| compound | symmetry | method | computed non-polar reference's band gap [eV] |
|---|---|---|---|
| MoO$_{3}$ | Pna2$_{1}$ | r2SCAN meta-GGA | 2.20 |